Simulation summary

Formula & Space group & System & Method & Remark & Calculated electronic band gap [eV] \\
\hline
SnSiO$_{4}$ & Pnc2 & - & HSE06@PBE & - & 4.30 \\
Ge$_{2}$BiSbTeSe$_{4}$ & Cm & -3.6% biaxial (100) strain at constant perpendicular cell length & GGA-PBE & doubtful: the gap is so narrow that the bands may be crossed or inverted & 0.04 \\